DFT results

HSE06@PBE gives GeSi3O8 (Cmmm) a theoretical E_g^dir of 5.929 eV.
rSCAN predicts that 3C-carborundum (+2.4% strain applied along the [001] axis) has a theoretical E_g^dir of 5.028 eV. When unstrained SiC (cubic, F-43m) is measured, the smallest direct gap is 6.0 eV (300 K).